orthorhombic CuNi3S8Sn2 (Imm2, #44); DFT (r2SCAN); 3d-projected local density of states at the Fermi level per eV per copper atom: 0.53; 3d-projected local density of states at the Fermi level per eV per nickel atom: 0.68; 5s-projected local density of states at the Fermi level per eV per tin atom: 0.025; 5p-projected local density of states at the Fermi level per eV per tin atom: 0.034; 3p-projected local density of states at the Fermi level per eV per sulfur atom: 0.37
tetragonal O4Pd2Sr (I41/a, #88); DFT (r2SCAN); 4d-projected local density of states at the Fermi level per eV per strontium atom: 0.039; 4d-projected local density of states at the Fermi level per eV per palladium atom: 0.55; 2p-projected local density of states at the Fermi level per eV per oxygen atom: 0.28
tetragonal CuGa2Ti3 (P4/mmm, #123); DFT (r2SCAN); 3d-projected local density of states at the Fermi level per eV per titanium atom: 0.75; 3d-projected local density of states at the Fermi level per eV per copper atom: 0.13; 4s-projected local density of states at the Fermi level per eV per gallium atom: 0.011; 4p-projected local density of states at the Fermi level per eV per gallium atom: 0.13
V2Ni9Ge (P4/mmm); DFT (r2SCAN); 3d-projected local density of states at the Fermi level per eV per vanadium atom: 1.92; 3d-projected local density of states at the Fermi level per eV per nickel atom: 0.53; 4s-projected local density of states at the Fermi level per eV per germanium atom: 0.013; 4p-projected local density of states at the Fermi level per eV per germanium atom: 0.44